Calculated properties

carbon bisulfide (CS2) in P4_2/mnm, No. 136; LAK (remark: doubtful); electron effective mass m* 1.11 m₀
ZrPbN2 in R-3m, No. 166; DFT (r2SCAN); incompressibility 158 GPa
Mg4Co2NiZn in R-3m; mBEEF; density of states N(E) averaged over approximately E_F ± 0.2 eV 0.465 states/eV per atom; spin polarization near the Fermi level -34.10 %; maximum spin magnetic moment on a single atom 1.669 Bohr magnetons
InCo2Mn in Fm-3m, No. 225; PBEsol+SOC; magnetic moment 1.14 μB/atom
ordered GaSb0.5As0.5 in Ima2, No. 46; MGGAC (remark: doubtful: a label or description may not fit the structure that was computed); calculated band gap 0.89 eV; vs lab value: GaSb0.5As0.5 (alloy, F-43m): band gap = 0.81 eV
Li3PO4 in Pnma; DFT (r2SCAN); maximum distance from O to its first-shell neighbors 1.547 Å
LiRu2Mn in R-3m, No. 166; TASK; density of states N(E) averaged over approximately E_F ± 0.4 eV 0.941 states/eV per atom; maximum spin magnetic moment on a single atom 3.025 Bohr magnetons
Sr2UCu2S5 in C2/m, +1% uniaxial strain along [001]; hybrid DFT (HSE06); magnetic moment 0.20 μB/atom
ZnV2Se4 in C2/m, +0.5% biaxial strain in the (001) plane; DFT-PBEsol; V/N 17.9 Å³ per atom
ordered Sn0.25Si0.75O2 in Cmmm, No. 65; QSGW; calculated smallest direct gap 7.098 eV
Nb4Fe2NiPtSn4 in I-4; hybrid DFT (HSE06); calculated band gap 0.77 eV
AgNiBa4O8 in Cmmm, No. 65; DFT (r2SCAN); V/N 15.4 Å³ per atom
HfSiC2 in P-4m2; DFT (r2SCAN); lowest zone-center optical phonon frequency (negative if imaginary) 227.6 cm-1
InSbS2 in C2/m; vdW-DF3-opt1 (remark: doubtful: it includes the strain energy of another functional's geometry); ΔE_f -0.46 eV atom⁻¹
Ni4Pt3 in R3, No. 146; AM05 (remark: doubtful: it includes the strain energy of another functional's geometry); ΔE_f -0.04 eV atom⁻¹
CuSr2H6 in P-3m1, No. 164; DFT (r2SCAN); V/N 11.1 Å³ per atom
In4NAs3 in Pmm2, No. 25; BEEF-vdW; V/N 26.1 Å³ per atom
RuMo3 in P21/m, at 3 GPa; DFT (r2SCAN); calculated band gap 0.00 eV; vs lab value: RuMo3 (A15, Pm-3n) at ambient pressure: band gap = 0 eV (a metal, no gap)
Ga5SiTe4 in I4/m, No. 87; vdW-DF3-opt1 (remark: doubtful: it includes the strain energy of another functional's geometry); ΔE_f -0.09 eV atom⁻¹
Zn3P2O8 in P-1; evGW0@PBEsol; calculated band gap 6.13 eV
Ag5ScAs in P4/mmm, No. 123, lattice parameters set to ScPd5As values; DFT (LDA); calculated band gap 0.00 eV
SnZnSe2, sheet, +1.2% biaxial strain in its plane; DFT (r2SCAN); calculated band gap 1.61 eV
Mg6SeS2Te3 in P31m, No. 157, (0001) in-plane biaxial strain of -0.5%; DFT-PBEsol; strain energy 0.316 meV atom⁻¹; direction-averaged in-plane stress σ_ip (positive for tension) -0.347 GPa
IrTi7 in Fm-3m; hybrid DFT (HSE06); calculated band gap 0.00 eV